First-principles data

Within r²SCAN, β-HgB4O7 is found to have a highest phonon frequency of 1310 cm-1, a highest longitudinal phonon frequency at gamma of 1310 cm-1, a mean phonon frequency of 636 cm-1, a Debye temperature of the mean phonon frequency of 1221 K, a widest phonon gap of 0 cm-1 and a zero point energy of 118.3 meV/atom. Within r²SCAN, RbCd13 (Fm-3c) is found to have an energy of formation of -0.09 eV per atom. Zn4V2O9 (P21) was studied in r²SCAN, where its largest longitudinal e equals 0.57 C/m², its largest longitudinal d equals 6.9 pC/N, its largest shear d equals 12.8 pC/N, its size of hydrostatic d equals 3.2 pC/N, its largest longitudinal g equals 53.7 mV m/N and its largest thickness coupling k2 equals 1.7 %. Hf2TiPt4Sb4 (I-42m) (at 300 K) was studied in r²SCAN, where its median free path (heat carriers) equals 110 nm, its median speed (heat carriers) equals 2.1 km/s and its median lifetime (heat carriers) equals 45 ps.